With Stillinger-Weber (force field), we obtain for ordered ZnSe<sub>0.5</sub>S<sub>0.5</sub> (#115) an energy of mixing from ZnS and ZnSe in the F-43m structure of 10.14 meV/atom.